Simulation summary

We ran r2SCAN meta-GGA on BaSe2Te (space group #9) (remark: doubtful: it relaxed to a cell whose proportions differ from the given one's by over 8%) and found that its heat of formation is -1.13 eV/atom. When SnAuSr (space group #129) is calculated with r2SCAN+SOC, the heat of formation is -0.67 eV/atom.